First-principles data

PBEsol on HSE06 geometries predicts that the B_C-B_C associate in 3C-silicon carbide (3C polytype, charge -1, spin 1/2, about C2v symmetry, nucleus: C with 4 Si at 1.88 to 1.91 Å, 3.11 Å from the atom with the most spin, mean of 2 alike) has a ¹³C isotropic hyperfine parameter a_iso of 16.0 MHz, a b(¹³C) (where A∥ = a + 2b) of 4.94 MHz and a spin-up minus spin-down electron count in the atom's Voronoi cell of 0.048 electrons.